monoclinic CuGaMoO5 in C2/m, No. 12
functional: r²SCAN
crystal density: 4.63 g/cm^3
signed distance to the hull of all other phases (positive above): 89 meV per atom
cohesive energy per atom: 5.03 eV per atom

monoclinic BiNbSe4 in P2_1/c, No. 14
functional: r2SCAN+rVV10
crystal density: 6.36 g/cm^3
signed distance to the hull of all other phases (positive above): 67 meV per atom
cohesive energy per atom: 3.99 eV per atom

rhombohedral Ac4Mn3PdO12 in R-3, No. 148
functional: r2SCAN+U
crystal density: 8.87 g/cm^3
signed distance to the hull of all other phases (positive above): 27 meV per atom

triclinic Co5Ni2In11 in P1, No. 1
functional: LDA
crystal density: 9.18 g/cm^3
signed distance to the hull of all other phases (positive above): 59 meV per atom
DOS(E_F): 0.72 per eV per atom

orthorhombic MnFeSc2O6 in Ibca, No. 73
functional: r2SCAN+U
crystal density: 4.37 g/cm^3
signed distance to the hull of all other phases (positive above): 47 meV per atom

Hf2Sn4Nb2O13 in P1
functional: r²SCAN
crystal density: 6.54 g/cm^3
signed distance to the hull of all other phases (positive above): 46 meV per atom
cohesive energy per atom: 6.15 eV per atom

cubic NbVMn6 in Pm-3, No. 200, non-spin-polarized
functional: r²SCAN
crystal density: 8.20 g/cm^3
cohesive energy per atom: 3.37 eV per atom
DOS(E_F): 1.107 per eV per atom

triclinic Au2CmBr5 in P-1, No. 2
functional: r2SCAN+rVV10
crystal density: 7.02 g/cm^3
signed distance to the hull of all other phases (positive above): 31 meV per atom
cohesive energy per atom: 3.45 eV per atom

monoclinic Ir2VO7 in C2/c, No. 15
functional: r2SCAN+rVV10
crystal density: 8.88 g/cm^3
signed distance to the hull of all other phases (positive above): 118 meV per atom
cohesive energy per atom: 5.36 eV per atom
DOS(E_F): 0.27 per eV per atom

orthorhombic B6As in Pmna, No. 53
functional: r²SCAN
crystal density: 3.48 g/cm^3
signed distance to the hull of all other phases (positive above): 174 meV per atom
cohesive energy per atom: 5.75 eV per atom
observed: B6As (boron carbide type, rhombohedral, R-3m): density 3.583 g/cm³ (300 K, X-ray)

Mo3B in P42/n
functional: r²SCAN
crystal density: 9.46 g/cm^3
signed distance to the hull of all other phases (positive above): 93 meV per atom
cohesive energy per atom: 5.94 eV per atom
DOS(E_F): 0.57 per eV per atom

monoclinic TaN2 in C2/m, No. 12
functional: r²SCAN
crystal density: 7.78 g/cm^3
signed distance to the hull of all other phases (positive above): 56 meV per atom
cohesive energy per atom: 6.92 eV per atom